Crystal	Space group	System	Functional	Result
Mg2B	C2/m	S substituting for B, 1 in 18	HSE06	electronic density of states near the Fermi level (within about 0.4 eV) 0.256 states/eV per atom
Sc4In2O	I4/mmm	-	r²SCAN+D3(BJ)	electronic density of states near the Fermi level (within about 0.4 eV) 0.539 states/eV per atom
ordered CaMg0.5Zn1.5	P6_3/mmc	neutral Mg vacancy, cell size N_atoms = 36	r²SCAN+D3(BJ)-ATM	electronic density of states near the Fermi level (within about 0.4 eV) 0.524 states/eV per atom
Cd1 La1 Pd1	P31m	Au at the Pd position (next to 3 Cd and 6 La), 1/9 substitution	MS-PBEl	electronic density of states near the Fermi level (within about 0.4 eV) 0.699 states/eV per atom
Pt3 Ru1 Y4	P4/mmm	neutral Ru-on-Y antisite (14-fold site), cell size N_atoms = 32	r²SCAN+SOC	electronic density of states near the Fermi level (within about 0.4 eV) 0.615 states/eV per atom
Ga1 La2 Rh4 Sn3	P-4m2	neutral Ga-on-La antisite, cell size N_atoms = 30	MGGAC	electronic density of states near the Fermi level (within about 0.4 eV) 0.547 states/eV per atom
C1 Sc3 Si1	Pm-3m	neutral C-on-Si antisite, cell size N_atoms = 35	PBEsol	electronic density of states near the Fermi level (within about 0.4 eV) 0.494 states/eV per atom
FeRh2S4	I41/amd	-	LDA	electronic density of states near the Fermi level (within about 0.4 eV) 0.606 states/eV per atom
In6 Pt1	P4/mmm	Pd at the Pt position, 1/4 substitution	PBEsol	electronic density of states near the Fermi level (within about 0.4 eV) 0.472 states/eV per atom
Mo1 Ni5	F-43m	Ti at the Mo position, 1/4 substitution	HSE06	electronic density of states near the Fermi level (within about 0.4 eV) 0.529 states/eV per atom
Ge3 Hf5	P6_3/mcm	Cr at the Ge position, 1/12 substitution	r2SCAN	electronic density of states near the Fermi level (within about 0.4 eV) 0.533 states/eV per atom
alpha-Ta	-	substitutional Cr dopant, 1/32 substitution	HSE06	electronic density of states near the Fermi level (within about 0.4 eV) 0.992 states/eV per atom
Pd7 Rh1	Fm-3m	Pt at the Rh position, 1/4 substitution	PBEsol	electronic density of states near the Fermi level (within about 0.4 eV) 1.685 states/eV per atom
hP16-WB3	-	neutral B vacancy, cell size N_atoms = 48	HSE06	electronic density of states near the Fermi level (within about 0.4 eV) 0.093 states/eV per atom
β-MoGe2	I4/mmm	Pt substituting for Ge, 1 in 18	optB88-vdW	electronic density of states near the Fermi level (within about 0.4 eV) 0.443 states/eV per atom
As1 Ba3 Hf3 P5	Cm	-	PBEsol	electronic density of states near the Fermi level (within about 0.4 eV) 0.224 states/eV per atom; Hill shear modulus 44.51 GPa; Hill-averaged Young's modulus 111.8 GPa; highest phonon frequency at q = 0 for the cell used in the calculation 309.8 cm^-1; ΔH_mix relative to BaHfAs2 (R-3m) and BaHfP2 (R-3m) 1.397 meV/atom; Poisson's ratio (Hill) 0.256